First-principles data

- Zr5Co4Pt (P4/mmm): r2SCAN states at Fermi level with spin-orbit coupling 0.73 per eV per atom, cohesive energy with spin-orbit coupling 5.61 eV/atom
- Ba2YbAg5S6 (C2/m): r2SCAN states at Fermi level with spin-orbit coupling 0.46 per eV per atom
- TiAuZn6 (P4/mmm): r2SCAN states at Fermi level with spin-orbit coupling 0.32 per eV per atom
- Sc4AuSnO (Cmcm): r2SCAN states at Fermi level with spin-orbit coupling 0.54 per eV per atom
- Zr6In5Sn (Immm): r2SCAN states at Fermi level with spin-orbit coupling 0.51 per eV per atom
- ZrTaMo2 (Imm2): r2SCAN states at Fermi level with spin-orbit coupling 0.78 per eV per atom
- Ba4MgAu3 (Pmm2): r2SCAN states at Fermi level with spin-orbit coupling 0.72 per eV per atom
- BiPdIrO6 (P4_2nm): r2SCAN states at Fermi level with spin-orbit coupling 0.26 per eV per atom
- LiUZrS4 (Imma): r2SCAN states at Fermi level with spin-orbit coupling 0.35 per eV per atom
- Li2CrPaSe4 (P2/m): r2SCAN states at Fermi level with spin-orbit coupling 0.29 per eV per atom
- Mg4In2Sn3 (P-1): r2SCAN states at Fermi level with spin-orbit coupling 0.38 per eV per atom
- L12 ThRh3: r2SCAN states at Fermi level with spin-orbit coupling 0.77 per eV per atom
- Na4Mn3US8 (R-3m): r2SCAN states at Fermi level with spin-orbit coupling 0.15 per eV per atom
- La4BiAs2P (P2/m): r²SCAN+rVV10 states at Fermi level with spin-orbit coupling 0.07 per eV per atom
- TaRh2Au (P4/mmm): r2SCAN states at Fermi level with spin-orbit coupling 0.13 per eV per atom
- ScAuIn2 (I4/mmm): r2SCAN states at Fermi level with spin-orbit coupling 0.33 per eV per atom
- TiNi4Pt (P6/mmm): r2SCAN states at Fermi level with spin-orbit coupling 0.65 per eV per atom, cohesive energy with spin-orbit coupling 5.02 eV/atom
- NaPbCu2Cl6 (P1): r²SCAN+U+rVV10 states at Fermi level with spin-orbit coupling 0.13 per eV per atom
- Mn2Cu5Au5 (C2/m): r2SCAN states at Fermi level with spin-orbit coupling 0.32 per eV per atom
- CaIrZn3 (Cmcm): r2SCAN states at Fermi level with spin-orbit coupling 0.56 per eV per atom, cohesive energy with spin-orbit coupling 2.88 eV/atom
- Hf2NiPt5 (Pbam): r2SCAN states at Fermi level with spin-orbit coupling 0.06 per eV per atom, cohesive energy with spin-orbit coupling 6.33 eV/atom
- Ta12O29(PO4) (C2): r2SCAN states at Fermi level with spin-orbit coupling 0.18 per eV per atom, cohesive energy with spin-orbit coupling 7.06 eV/atom
- La2Ir3PtAl4 (P-4m2): r2SCAN states at Fermi level with spin-orbit coupling 0.53 per eV per atom, cohesive energy with spin-orbit coupling 5.63 eV/atom
- Mg4Ta3NbN8 (R-3m): r2SCAN states at Fermi level with spin-orbit coupling 0.28 per eV per atom, cohesive energy with spin-orbit coupling 5.89 eV/atom